First-principles data

Formula, Space group, Case, Method, Remark, Result
Ti3Co3GeSi2, #174, "ε_[0001] = +1.5%, uniaxial", r2SCAN, -, "density of states within about 0.2 eV of the Fermi energy 0.640 states/eV per atom; strain energy E_s 1.799 meV atom⁻¹; uniaxial stress (+ tensile, − compressive) 3.327 GPa"
C4H12F4O2Se2Sn2, #2, at a pressure of 2 GPa, PBEsol+D3(BJ), -, CBM effective mass 1.45 m_e
beta1-potassium hexafluorouranate(IV), -, -, mBEEF, -, total magnetic moment per atom 0.22 μB/atom
Pt3Pd2In, Fddd, -, r2SCAN, -, density of states within about 0.4 eV of the Fermi energy 0.797 states/eV per atom
dicalcium ruthenate, #64, at a pressure of 8 GPa, r2SCAN, -, theoretical energy band gap 0.00 eV
trimanganese silicide, #194, -, PBEsol+DMFT, not the ground state, largest long-lived d-shell local moment in the paramagnetic state 1.157 μB; max. d-shell μ_inst 2.249 μB; quasi-particle mass in units of the bare band mass 2.607
C8H6S2, #14, +3.6% [001]/[010] shear strain, r2SCAN+D3(BJ), without LO-TO splitting, highest phonon wavenumber at q = 0 (without LO–TO splitting) 3247 cm⁻¹
C4Cl3CoO4Ge, R3, at 0.5 GPa, rVV10, -, CBM effective mass 2.15 m_e